crystal  system  method  remark  mean Br-Si ICOHP (added Br bonded to 1 Si) [eV]  mean Br-Si bond order ICOBI (added Br bonded to 1 Si)
Br adsorbed on clean Si(111)-2×2 (adatom and rest-atom structure), 15.6 atoms/nm²  simulation cell with a 1.53 nm² cross-section parallel to the surface  r²SCAN+rVV10  a rebuilt layer, which a real surface needn't reach; from a provisional projection  -6.11  0.88